Simulation summary

Q: What does r2SCAN give for YNi₂Cu (space group R3̄m)?
A: The heat of formation is -0.23 eV atom⁻¹.

Task: estimate the r2SCAN result for Hf₂Ni₄GaAl (space group P3̄m1).
Answer: average imaginary part of the interband relative permittivity (800–2500 nm) 23